At the r2SCAN ΔSCF on r2SCAN+rVV10 geometries level, a Br atom (bonded to Hf of the surface; accepting an H bond from O) of reacted SiBr4 (split into Br3Si (on Hf and O) and Br (on Hf)) on hydroxylated monoclinic HfO2(-111), with 2.3 terminal OH and 2.3 bridging OH per nm² (coverage 0.76 per nm²) (remark: its lab check passed, but had no case like this; other products may be lower) shows a Br 3d5/2 binding energy (referenced to the vacuum level of the adsorbate-free surface, calibrated to one measured line) of 72.99 eV.